## monoclinic gallia, Co_Ga center, on the Ga site with 6 O neighbours at a mean 2.00 Å, net spin 2 μB at charge 0 and 3 μB at charge -1, in a metastable form at charge 0
DD-r2SCAN results
remark: a lower electronic state was found; the host also self-traps holes; from an extrapolated curve; such barriers missed their lab check, and real ones can be far lower
classical barrier for hole capture at charge state -1 (configuration-coordinate diagram): 0.45 eV